DFT results

| Crystal | Space group | Method | net magnetic moment μ [μB/atom] |
|---|---|---|---|
| CoRbO<sub>6</sub>Br | P312 | PBEsol | 0.11 |